First-principles data

With r2SCAN+rVV10, we obtain for the etch step (*Si)3SiH + HBr(g) → (*Si)3SiBr + H2(g) (HBr replacing H) on Si(111) with every top Si atom bearing a single H (simulation cell with a 1.15 nm² cross-section parallel to the surface) a product-state length of the new Si-Br bond of 2.26 Å.